orthorhombic AlNi2Mg2 in Immm; BEEF-vdW; V/N 16 Å3/atom
trigonal Zn3Cd2MgS6 in P3m1, P3m1 order with 14% unlike pairs; PET-MAD-S 1.6+D3(BJ) (machine-learned potential); V/N 22 Å3/atom
triclinic Rb2Sb2TeSe3 in P1; DFT (LDA) (remark: doubtful); hole eff. mass (directional harmonic avg.) 2.059 mₑ
RhSn2 in I4/mcm, +2% biaxial strain in the (110) plane, other dimensions held; DFT-r2SCAN; electronic density of states near the Fermi level (within about 0.2 eV) 0.403 states/eV per atom; mean in-plane normal stress in the tension-positive convention 4.936 GPa
trigonal TiZr2S6 in P-31m; rev-vdW-DF2; min. optical phonon freq. at Γ (imag. as negative) 61.96 1/cm
C4H6N2Se2Ge in Pmmn; rVV10 (remark: doubtful: it relaxed to a cell whose proportions differ from the given one's by over 8%); V/N 14 Å3/atom
trigonal Ga2NbZr3C2 in P-3m1; DFT-PBEsol; V/N 16 Å3/atom
orthorhombic SnGe2SSe2 in Imm2; revPBE0; calculated direct band gap 0.757 eV
Cu2Ni3Sn2 in C2/m, -0.75% biaxial strain in the (001) plane; DFT-r2SCAN; electronic density of states near the Fermi level (within about 0.2 eV) 0.534 states/eV per atom; E_strain 0.843 meV atom⁻¹; mean in-plane normal stress in the tension-positive convention -1.204 GPa
orthorhombic Ti2ZnO4 in Cmcm; DFT-r2SCAN (remark: doubtful: the average over energy may be far from the value at the Fermi level itself, and can even change the other way); electronic density of states near the Fermi level (within about 0.4 eV) 0.409 states/eV per atom
monoclinic Al5AgIrY in C2/m, +2% uniaxial strain along [010]; DFT-PBEsol; V/N 18 Å3/atom
orthorhombic Sn6Mn in Cmcm; DFT (LDA); electronic density of states near the Fermi level (within about 0.4 eV) 0.625 states/eV per atom; electron spin polarization in an energy window around E_F -16.20 %; highest spin magnetic moment among all atomic sites 3.118 μB